DFT results

We ran rev-vdW-DF2 on Al(iPr-amd) adsorbed on Al-terminated NiAl(100) (iPr-amd: N,N'-diisopropylacetamidinate) and found that its shortest Al(adsorbate)–Al(surface) bond length is 2.50 Å, its smallest bond length between C of the adsorbate and Al of the surface is 2.13 Å, its smallest bond length between N of the adsorbate and Al of the surface is 2.01 Å, its largest C-C bond length inside the adsorbate is 1.54 Å, its adsorbate Al–N bond length is 2.00 Å and its max. C-N bond length (adsorbate) is 1.53 Å.